Computed values

crystal & system & theory & remark & result \\
\hline
orthorhombic CaTi$_{2}$O$_{4}$ (001)/apatite Ca$_{5}$P$_{3}$O$_{12}$F (10-11) stack & - & r2SCAN+rVV10 with HSE06 band edges & this method failed a lab check: a barrier's change between two metals on one substrate & Schottky barrier to the conduction band 2.15 eV; Schottky barrier to the valence band 5.40 eV \\
B2 TiRe (100) grown on rhombohedral LaCuO$_{2}$ (01-12) & - & r2SCAN+rVV10 & this method failed a lab check: work of separation & work per unit area to separate the interface into two free surfaces 2.41 J m-2 \\
phosphorene/WS$_{2}$ bilayer & - & r2SCAN+rVV10 with HSE06 band edges & - & CBO (phosphorene relative to WS$_{2}$) -0.017 eV \\
cubic Pd$_{3}$Sn (110) grown on cubic BAs (110) & - & r2SCAN+rVV10 & this method failed a lab check: work of separation & work per unit area to separate the interface into two free surfaces 2.31 J m-2 \\
a-Ga$_{0.6}$Si$_{0.4}$O$_{1.03}$N$_{0.44}$ deposited on GaN & - & r2SCAN with hybrid band edges & a learned potential made the glass; this method failed a lab check: barrier for electrons & electron barrier height 1.551 eV \\
ScGe on a Ge (100) substrate & - & r2SCAN meta-GGA & - & interface energy 0.79 J m-2 \\
amorphous Si3N4 on Si(111), slab 3 of 3 & - & r2SCAN+rVV10 & not checked against measurements & out-of-plane ε$_{∞}$ of the film 3.99 \\
tetragonal AgAlSe$_{2}$ (110) on a chalcopyrite MgGeP$_{2}$ (110) substrate & - & r2SCAN+rVV10 with HSE06 band edges & not checked against measurements & VBO (AgAlSe$_{2}$ relative to MgGeP$_{2}$) -0.29 eV; CBO (AgAlSe$_{2}$ relative to MgGeP$_{2}$) -0.06 eV \\
cubic VH$_{2}$ (111) grown on hexagonal Ta$_{2}$AlC (0001) & - & r2SCAN+rVV10 & - & work per unit area to separate the interface into two free surfaces 5.08 J m-2; minimum atom–atom distance between film and substrate 1.89 Å; Φ(VH$_{2}$) − Φ(Ta$_{2}$AlC) -0.75 eV \\
substitutional In on Ge or Si sites at the Si$_{0.5}$Ge$_{0.5}$/Si(001) interface & 1.69×10¹⁴ cm⁻² & r2SCAN meta-GGA & the alloy is an ordered stand-in & energy change on moving the impurity from the main interface site to a substitutional site in the silicon interior 0.28 eV; energy at the substitutional site in the sixth Si atomic layer relative to the main interface site 0.28 eV; ΔE (substituting for Si in Si atomic layer 3, relative to the main interface site) 0.22 eV; energy on the substitutional site in the first atomic layer of Si relative to the main interface site 0.12 eV; total energy with the impurity replacing Si in the first atomic layer of Si$_{0.5}$Ge$_{0.5}$ minus that with it at the main interface site 0.11 eV; E$_{rel}$ (Ge site, Si$_{0.5}$Ge$_{0.5}$ atomic layer 2, main interface site = 0) 0.06 eV \\
α-Ti$_{3}$SiC$_{2}$ (0001) grown on monoclinic ScNbO$_{4}$ (010) & - & r2SCAN+rVV10 & - & minimum atom–atom distance between film and substrate 1.94 Å; interfacial dipole energy 1.26 eV \\
Si(001)/CoSi$_{2}$(001) heterointerface having a half plane of Co atoms, with S atoms occupying Si sites & 1.69×10¹⁴ cm⁻² & HSE06 hybrid DFT & another sort of site lies lower; a lone dopant may differ; an idealized interface; the same calculation in r2SCAN failed its lab check & electron SBH 0.76 eV; φ$_{B}$,p 0.40 eV \\